compound & symmetry & functional & result & experimental value \\
\hline
defect chalcopyrite CdAl$_2$Te$_4$ & I$\bar{4}$ & HSE06+D3 & computed least direct gap 2.66 eV; density 5.23 g/cm³; energy above competing phases -25 meV/atom & density 5.1 g/cm³ (defect chalcopyrite (uncertain)) \\
magnesium fluoride (MgF$_2$) & P$\bar{3}$1m & r2SCAN meta-GGA & computed least direct gap 8.09 eV & MgF2 (P42/mnm): optical gap 11.8 eV (single crystal) \\
SrLuInO$_4$ & Pnma & HSE06 hybrid DFT & computed least direct gap 4.71 eV & - \\
alpha-potassium bifluoride & - & HSE06 hybrid DFT & computed least direct gap 9.53 eV & - \\
InSnF$_3$ & P4/nmm & HSE06 hybrid DFT & computed least direct gap 4.08 eV & - \\
Ca$_2$Mg$_2$CuP$_3$ & P6$_3$/mmc & HSE06 hybrid DFT & computed least direct gap 2.34 eV & - \\
Ba$_3$Cd$_2$Zn$_4$O$_9$ & C2/m & HSE06 hybrid DFT & computed least direct gap 3.06 eV & - \\
Tl$_2$CdCl$_4$ & P2$_1$ & HSE06 hybrid DFT & computed least direct gap 4.57 eV & - \\
LiTiON & P$\bar{3}$m1 & HSE06 hybrid DFT & computed least direct gap 2.65 eV & - \\
ZnGaON & Pmc2$_1$ & HSE06 hybrid DFT & computed least direct gap 1.85 eV & - \\
CsAlPo$_2$ & I4/mcm & HSE06 hybrid DFT & computed least direct gap 2.37 eV & - \\
zinc hydroxide (Zn(OH)$_2$) & P2$_1$2$_1$2$_1$ & HSE06 hybrid DFT & computed least direct gap 4.91 eV & - \\
PbMg(CO$_3$)$_2$ & R$\bar{3}$ & HSE06 hybrid DFT & computed least direct gap 5.95 eV & - \\
Ca(PF6)Cl & P-1 & r2SCAN meta-GGA & computed least direct gap 6.50 eV & - \\
langbeinite-type K$_2$Mg$_2$Be$_3$F$_{12}$ & - & r2SCAN meta-GGA & computed least direct gap 8.11 eV & - \\
Tl$_3$AgO$_2$F$_4$ & P2$_1$/m & HSE06 hybrid DFT & computed least direct gap 1.99 eV & - \\